Formula; System; Functional; Remark; Result
near-interface In_Si in an a-SiO2/a-InGaZnO4 stack; 5.8 Å into the amorphous SiO2 from interface 2, at a site bonded to 4 O; TASK; "one site in one model; a metastable level in HSE06; involves a charge at which the stack's own anions bond to each other; not converged with the cell's size; the same calculation in HSE06 missed its lab check"; ε(+1/0) − E_VBM, a-InGaZnO4 1.04 eV
V_O + N near the interface of a-Al2O3 on a-InGaZnO4; 6.4 Å into the amorphous InGaZnO4 from interface 1; r2SCAN; "one site in one model; the glass itself may hold the carrier; the passivant doesn't stay bonded at the defect; includes a wider rearrangement of the stack; an unsure charge correction; its depth differs with its charge; the same calculation in HSE06 missed its lab check"; ε(+5/+3) − E_VBM, a-InGaZnO4 0.34 eV
Zn on Hf's site near the interface of amorphous HfO2 on amorphous InGaZnO4; 0.5 Å into the amorphous HfO2 from interface 2, at a site bonded to 8 O; HSE06; "one site in one model; a metastable level; this method missed its lab check"; "ε(-1/-2) − E_VBM, a-InGaZnO4 1.78 eV; EC − Et (-1/-2, a-InGaZnO4) 0.84 eV; ε(-1/-2) − E_VBM, a-HfO2 1.27 eV; EC − Et (-1/-2, a-HfO2) 4.29 eV"